According to r²SCAN+rVV10 and r²SCAN, orthorhombic AlBiBa₂S₅ [#36] (remark: signs depend on the cell's orientation) has a piezoelectric constant e15 of 0.34 C/m², a piezoelectric constant e24 of -0.06 C/m², a piezoelectric constant e31 of 0.07 C/m², a piezoelectric constant e32 of 0.26 C/m² and a piezoelectric constant e33 of -0.04 C/m².

At the r2SCAN level, CdBeS2 [Pmc21] (at 600 K) shows a frequency below which phonons contribute 50% of κL in 100 nm grains of 62 cm^-1 and a frequency below which phonons contribute 90% of κL in 100 nm grains of 233 cm^-1.

According to r2SCAN, ScIn3S6 [R3] (remark: signs depend on the cell's orientation) has a d22 coefficient for second-harmonic generation of 7.33 pm/V, a d33 coefficient for second-harmonic generation of -3.34 pm/V, a d11 coefficient for second-harmonic generation of 2.26 pm/V and a d31 coefficient for second-harmonic generation of -0.64 pm/V.

At the r2SCAN level, La2Be2O5 [C2/c] shows an average on-site IFC (La) of 203 N/m, an average on-site IFC (Be) of 248 N/m and an average on-site IFC (O) of 196 N/m.

At the r2SCAN level, BaNd2CoS5 [I4/mcm] (at 600 K) shows a frequency below which phonons contribute 50% of κL in 100 nm grains of 46 cm^-1 and a frequency below which phonons contribute 90% of κL in 100 nm grains of 151 cm^-1.

According to r2SCAN, monoclinic Ti₂ZnBaO₆ [#15] has a strongest infrared line wavenumber of 633 cm^-1, an integrated intensity of the strongest infrared absorption band of 2435 km/mol, a total infrared absorption intensity of 10239 km/mol and a maximum polar LO phonon wavenumber of 891 cm^-1.

According to r²SCAN+rVV10, Ba2OBr2 [Ibam] has an rms displacement u_rms of Br along [100] at T = 298 K of 0.163 Å, an rms displacement of Br along the b axis at 298 K of 0.148 Å and a 298 K rms displacement ⟨u_c²⟩^(1/2) of bromine atoms of 0.146 Å.

According to r²SCAN+rVV10, orthorhombic AuCdRbS₂ [#54] has a phonon free energy Fph(50 K) of 24 meV per atom, a phonon free energy Fph(100 K) of 16 meV per atom, a phonon free energy Fph(200 K) of -13 meV per atom, a phonon free energy Fph(298 K) of -53 meV per atom, a phonon free energy Fph(600 K) of -218 meV per atom and a phonon free energy Fph(1000 K) of -497 meV per atom.